Simulation summary

Compound  System  Functional  Remark  Stable charge state in the p-type limit (EF at the top of the 4H-SiC valence band) [e]  Stable charge q for a Fermi energy at the 4H-SiC conduction-band edge [e]
Si vacancy with added H near the interface of SiO2 on the polar faces of 4H-SiC  3.2 Å deep in 4H-SiC, interface 1, Si-face (0001) 4H-SiC/SiO2  r2SCAN  one site in one model; shallow levels aren't counted; the defect moves or rebonds away from this site; a broken-symmetry spin state  1  -3